Task: estimate the TASK result for the (100) surface plane of MgHgS2 (magnesium mercury sulfide) [Pna21, no. 33] (7.1 Å film).
Answer: CBM depth below vacuum 3.4 eV

Task: estimate the PBEsol result for the (001) surface of Al2MoO6 [P42/mnm] (8.6 Å film).
Answer: CBM depth below vacuum 3.7 eV

Task: estimate the LDA result for a sheet of ScSb5Se3Te6 [Cm] (2 layers) (remark: doubtful).
Answer: CBM depth below vacuum 4.9 eV

Task: estimate the HSE06 result for a 2D sheet of Sn3TeSe8.
Answer: CBM depth below vacuum 5.0 eV

Task: estimate the HSE06 result for the (100) surface plane of MgZnTe2 (magnesium zinc telluride) [Pna21, no. 33] (11.4 Å film).
Answer: CBM depth below vacuum 3.1 eV

Q: What does LDA give for a 2D sheet of HfTiPt2Se8 (hafnium titanium platinum selenide)?
A: The CBM depth below vacuum is 4.8 eV.

Q: What does WC give for the (010) surface plane of K2HgCl4 (potassium mercury chloride) [C2/m, no. 12] (8.3 Å film)?
A: The CBM depth below vacuum is 3.2 eV.

Q: What does r²SCAN+rVV10 give for the (100) surface plane of Sn2Pb3SeTe4 [Imm2, no. 44] (4.5 Å film)?
A: The CBM depth below vacuum is 3.5 eV.

Q: What does r2SCAN give for the (100) surface of BeZn2Te3 [Imm2] (6.3 Å film)?
A: The CBM depth below vacuum is 3.7 eV.

Q: What does MS-B86bl give for the (11-20) surface plane of NaLiZnTe2 (sodium lithium zinc telluride) [P3m1, no. 156] (13.3 Å film)?
A: The CBM depth below vacuum is 3.0 eV.

Task: estimate the r2SCAN result for the (110) surface plane of HfMoO4 (hafnium molybdenum oxide) [I41/amd, no. 141] (7.0 Å film).
Answer: CBM depth below vacuum 2.7 eV

Q: What does r²SCAN+D3(BJ) give for the (110) surface plane of CsCl-type CsH (10.5 Å film) (remark: doubtful: the cell, or its vacuum, may be too small for this result)?
A: The CBM depth below vacuum is 0.4 eV.

Task: estimate the r²SCAN+SOC result for the (0001) surface plane of hexagonal BiK3 [P63/mmc, no. 194] (5.4 Å film).
Answer: CBM depth below vacuum 1.8 eV

Q: What does HSE06 give for the (010) surface plane of Zn3CdS3Se [Cm, no. 8] (3.9 Å film)?
A: The CBM depth below vacuum is 3.0 eV.

Q: What does r²SCAN+SOC give for the (10-11) surface plane of Li2CaAg2P2 (lithium calcium silver phosphide) [R-3m, no. 166] (10.9 Å film)?
A: The CBM depth below vacuum is 3.1 eV.

Task: estimate the r2SCAN result for the (010) surface plane of Sr2CaP4 (strontium calcium phosphide) [Fdd2, no. 43] (12.8 Å film).
Answer: CBM depth below vacuum 2.2 eV

Task: estimate the HSE06 result for the (100) surface plane of KLi2As (potassium lithium arsenide) [Pmmn, no. 59] (8.9 Å film).
Answer: CBM depth below vacuum 2.4 eV

Q: What does r2SCAN give for the (010) surface plane of CdPb3SSe3 [Cm, no. 8] (6.3 Å film)?
A: The CBM depth below vacuum is 4.1 eV.

Q: What does HSE12s give for the (001) surface plane of Na2TiO3 (sodium titanium oxide) [C2/c, no. 15] (7.5 Å film)?
A: The CBM depth below vacuum is 1.2 eV.

Task: estimate the sX-LDA result for a sheet of SiBiTe3.
Answer: CBM depth below vacuum 4.2 eV

Q: What does MS1 give for the (101) surface of Rb2OsO4 [I-42m] (15.2 Å film)?
A: The CBM depth below vacuum is 2.4 eV.

Task: estimate the r2SCAN result for the (100) surface of Ge3Si2C [I-4m2] (7.4 Å film, hydrogen-capped).
Answer: CBM depth below vacuum 3.6 eV

Task: estimate the r2SCAN result for the (100) surface plane of Ca3N2 (calcium nitride) [C2/m, no. 12] (4.9 Å film).
Answer: CBM depth below vacuum 2.2 eV

Q: What does WC give for the (10-10) surface plane of Rb2AgCoCl6 (rubidium silver cobalt chloride) [P-3m1, no. 164] (11.8 Å film)?
A: The CBM depth below vacuum is 3.8 eV.

Q: What does r2SCAN give for the (001) surface of Ca2NH [Fd-3m] (12.5 Å film)?
A: The CBM depth below vacuum is 1.3 eV.

Q: What does PBEsol give for the (101) surface plane of CdO (cadmium oxide) [I4/m, no. 87] (10.4 Å film)?
A: The CBM depth below vacuum is 4.9 eV.

Q: What does SOGGA give for the (010) surface plane of CaBi2O4 (calcium bismuth oxide) [C2/m, no. 12] (8.8 Å film)?
A: The CBM depth below vacuum is 2.7 eV.

Task: estimate the HSE06 result for the (110) surface of KBaSb [F-43m] (17.3 Å film).
Answer: CBM depth below vacuum 2.0 eV

Q: What does PBEsol+U give for the (100) surface plane of SrCaCr2O8 (strontium calcium chromium oxide) [I-4m2, no. 119] (11.1 Å film)?
A: The CBM depth below vacuum is 4.5 eV.

Q: What does HSE06 give for the (100) surface plane of FrK2CrO4 (francium potassium chromium oxide) [I-42m, no. 121] (12.7 Å film)?
A: The CBM depth below vacuum is 2.2 eV.

Task: estimate the PBEsol result for the (11-20) surface plane of RbCoBiCl6 (rubidium cobalt bismuth chloride) [P312, no. 149] (6.7 Å film).
Answer: CBM depth below vacuum 5.1 eV

Task: estimate the rMS-RPBEl result for the (001) surface of Ca2MgO3 [Immm] (4.9 Å film).
Answer: CBM depth below vacuum 1.2 eV